Calculated properties

Compound  Space group  Theory  Result
monoclinic Sr₂ScIrO₆  No. 14  r²SCAN  maximum local moment m_max 0.84 μ_B; magnetization 0.18 T; Fermi-level spin polarization magnitude 100 %; ferromagnetic stabilization energy relative to the lowest competing magnetic order 26 meV per magnetic atom
BaSiO2Cl2  P63/mmc  r²SCAN+rVV10  calculated density 3.02 g/cc; formation energy with respect to competing phases 62 meV/atom; E_coh 5.54 eV per atom